Computed values

Formula & System & Method & Remark & Result \\
\hline
ZnO (P63mc) with Sb on 2.08% of the Zn sites (8.8×10²⁰ cm⁻³) & periodic array of neutral dopants, at the undoped r2SCAN lattice, site symmetry 3m, no spin-orbit coupling & DFT (r2SCAN) & not checked against measurements; another form is close in energy, and other methods may prefer it; one dopant per cell can't show mixed charge states & number of free electrons donated by each dopant atom 1 \\
3C polytype of SiC (F-43m) with phosphorus substituting for 6.25% of the silicon at a dopant density of 3.0×10²¹ cm⁻³ & neutral dopants on a regular lattice, r2SCAN cell of the dopant-free crystal, SOC off & HSE06 on r2SCAN geometries & not checked against measurements & number of free electrons donated by each dopant atom 1; calculated band gap E_g of the undoped host 2.223 eV \\
InGaZnO4 (R3m) containing 3.1×10²¹ cm⁻³ of Si_Zn defects (25% of Zn sites) & Ga and Zn ordered into separate layers, periodic impurities in the neutral charge state, lattice vectors from r2SCAN before doping, SOC off & TASK on r2SCAN geometries & not checked against measurements & number of free electrons donated by each dopant atom 2 \\
Si3Ge (P-4m2) at a substitutional Sb doping level of 1.5×10²¹/cm³ (12.5% of Ge positions) & ordered alloy, periodic dopants in charge state q = 0, undoped lattice parameters from r2SCAN, w/o SOC & LAK on r2SCAN geometries & not checked against measurements & number of free electrons donated by each dopant atom 1 \\
Sb-doped 4H-SiC (P6₃mc, 1.56% of Si sites substituted, 7.6×10²⁰ cm⁻³) & neutral impurity under periodic boundary conditions, hexagonal-layer site surrounded by 4 C, site-symmetry group 3m, cell held at the undoped r2SCAN lattice, without spin-orbit coupling & DFT (r2SCAN) & not checked against measurements; another form is close in energy, and other methods may prefer it & number of free electrons donated by each dopant atom 1 \\
InGaZnO4 (R3m) with W on 25% of the In sites (3.1×10²¹ cm⁻³) & crystal with Ga and Zn in separate layers, periodic array of neutral dopants, at the undoped r2SCAN lattice, no spin-orbit coupling & TASK on r2SCAN geometries & not checked against measurements; one dopant per cell can't show mixed charge states; dopant states pin the Fermi level, so the carrier count is an estimate & number of free electrons donated by each dopant atom 0.05 \\
P63mc ZnO containing 1.2×10²¹ cm⁻³ of Ga_Zn substitutional defects (2.78% of Zn sites) & neutral dopants on a regular lattice, r2SCAN cell of the dopant-free crystal, SOC off & LAK on r2SCAN geometries & not checked against measurements & number of free electrons donated by each dopant atom 1 \\
Ge-site-doped SiGe (F-43m) with 3.7×10²⁰ Sb atoms per cm³ (1.56% of that sublattice) & ordered alloy, periodic dopants in charge state q = 0, undoped lattice parameters from r2SCAN, w/o SOC & TASK on r2SCAN geometries & not checked against measurements & number of free electrons donated by each dopant atom 1 \\
SnO2 (P42/mnm) with P on 6.25% of the Sn sites (1.7×10²¹ cm⁻³) & periodic array of neutral dopants, at the undoped r2SCAN lattice, no spin-orbit coupling & DFT (r2SCAN) & not checked against measurements & number of free electrons donated by each dopant atom 1 \\
In-site-doped InAs (F-43m) with 6.6×10²⁰ Sn atoms per cm³ (3.7% of that sublattice) & periodic doping, neutral charge state, lattice vectors held at pristine r2SCAN+rVV10 values, SOC off & LAK on r2SCAN geometries & not checked against measurements & number of free electrons donated by each dopant atom 1 \\
antimony-doped 4H-SiC (P6_3mc) containing 1.3×10²¹ cm⁻³ of substitutional Sb_Si (2.78% of that sublattice) & neutral dopant in a periodic supercell, quasi-cubic site with 4 C neighbors, undoped r2SCAN lattice parameters, 3m site symmetry, without SOC & TASK on r2SCAN geometries & not checked against measurements; another form is close in energy, and other methods may prefer it & number of free electrons donated by each dopant atom 1 \\
InGaZnO4 (R3m) containing 1.4×10²¹ cm⁻³ of Si_Zn defects (11.1% of Zn sites) & Ga and Zn ordered into separate layers, periodic impurities in the neutral charge state, lattice vectors from r2SCAN before doping, SOC off & DFT (r2SCAN) & not checked against measurements & number of free electrons donated by each dopant atom 2 \\
7.6×10²⁰ cm⁻³ As-doped SiC (polytype 3C, F-43m, Si-site dopant fraction 1.56%) & neutral dopants on a regular lattice, r2SCAN cell of the dopant-free crystal, SOC off & LAK on r2SCAN geometries & not checked against measurements & number of free electrons donated by each dopant atom 1 \\
Si3Ge (P-4m2) with Bi on 12.5% of the Ge sites (1.5×10²¹ cm⁻³) & ordered alloy, periodic array of neutral dopants, at the undoped r2SCAN lattice, no spin-orbit coupling & HSE06 on r2SCAN geometries & not checked against measurements & number of free electrons donated by each dopant atom 1; calculated band gap E_g of the undoped host 0.905 eV \\
heavily fluorine-doped SnO2 (P42/mnm) with 1.04% oxygen-site substitution (5.7×10²⁰ cm⁻³) & neutral dopants on a regular lattice, r2SCAN cell of the dopant-free crystal, SOC off & TASK on r2SCAN geometries & not checked against measurements & number of free electrons donated by each dopant atom 1 \\
3C-SiC (F-43m) with P on 1.56% of the C sites (7.6×10²⁰ cm⁻³) & periodic array of neutral dopants, at the undoped r2SCAN lattice, no spin-orbit coupling & LAK on r2SCAN geometries & not checked against measurements & number of free electrons donated by each dopant atom 1 \\
heavily Al-doped ZnO (P6₃mc) at a doping level of 8.8×10²⁰ cm⁻³ (2.08% of Zn replaced) & neutral dopants on a regular lattice, r2SCAN cell of the dopant-free crystal, SOC off & HSE06 on r2SCAN geometries & not checked against measurements & number of free electrons donated by each dopant atom 1; calculated band gap E_g of the undoped host 2.513 eV \\
As-site-doped GaAs (F-43m) with 8.1×10²⁰ S atoms per cm³ (3.7% of that sublattice) & neutral dopants on a regular lattice, r2SCAN cell of the dopant-free crystal, SOC off & LAK on r2SCAN geometries & not checked against measurements & number of free electrons donated by each dopant atom 1 \\
3C polytype of SiC (F-43m) with tellurium substituting for 3.12% of the silicon at a dopant density of 1.5×10²¹ cm⁻³ & non-SOC calculation, ordered array of charge-neutral dopants, undoped r2SCAN cell parameters, dopant point group -43m & DFT (r2SCAN) & not checked against measurements; another form is close in energy, and other methods may prefer it & number of free electrons donated by each dopant atom 2 \\
W-doped In2O3 (Ia-3, 6.25% of In sites substituted, 1.9×10²¹ cm⁻³) & ordered array of neutral impurities, 6 nearest-neighbor O, pure host's r2SCAN lattice, local symmetry 2, spin-orbit coupling neglected & LAK on r2SCAN geometries & not checked against measurements; another form is close in energy, and other methods may prefer it; one dopant per cell can't show mixed charge states & number of free electrons donated by each dopant atom 1 \\
3C-SiC (F-43m) with P on 0.926% of the C sites (4.5×10²⁰ cm⁻³) & periodic array of neutral dopants, at the undoped r2SCAN lattice, no spin-orbit coupling & LAK on r2SCAN geometries & not checked against measurements & number of free electrons donated by each dopant atom 1 \\
InGaZnO4 (R3m) containing 1.4×10²¹ cm⁻³ of Ge_In defects (11.1% of In sites) & Ga and Zn ordered into separate layers, periodic impurities in the neutral charge state, lattice vectors from r2SCAN before doping, SOC off & LAK on r2SCAN geometries & not checked against measurements & number of free electrons donated by each dopant atom 1 \\
β-Ga2O3 (C2/m) with Zr on 1.67% of the Ga sites (6.3×10²⁰ cm⁻³) & periodic array of neutral dopants, site beside 6 O, at the undoped r2SCAN lattice, no spin-orbit coupling & DFT (r2SCAN) & not checked against measurements & number of free electrons donated by each dopant atom 1 \\
P63mc ZnO containing 2.6×10²¹ cm⁻³ of Mo_Zn substitutional defects (6.25% of Zn sites) & neutral dopants on a regular lattice, r2SCAN cell of the dopant-free crystal, SOC off & TASK on r2SCAN geometries & not checked against measurements; one dopant per cell can't show mixed charge states; dopant states pin the Fermi level, so the carrier count is an estimate & number of free electrons donated by each dopant atom 0.71 \\